Simulation summary

Crystal & Space group & Method & Remark & Maximum zone-center phonon frequency (no LO-TO splitting) [cm^-1] \\
\hline
AlVB$_{4}$ & Pmmm & MACE-MPA-0 (machine-learned potential) & without LO-TO splitting & 862 \\